Calculated properties

| crystal | space group | theory | reflectance (450 nm) [%] | reflectance (550 nm) [%] | reflectance (633 nm) [%] | reflectance (650 nm) [%] |
|---|---|---|---|---|---|---|
| La12ZnSi5 | Immm | r2SCAN | 52 | 58 | 58 | 58 |
| Cu6FeO8 | Fm-3m | r2SCAN+U | 23 | 26 | 22 | 22 |
| Hf5Ru6Sb | Immm | r2SCAN | 47 | 48 | 50 | 51 |
| ordered Ta0.5Nb1.5Ru | Cmmm | r2SCAN | 61 | 66 | 67 | 67 |